Simulation summary

Compound & Space group & Method & ΔE(VB1–VB2) [eV] \\
\hline
rhombohedral Cl6 Cu1 Na2 Rh1 & R3, no. 146 & DFT (r2SCAN) & 0.00 \\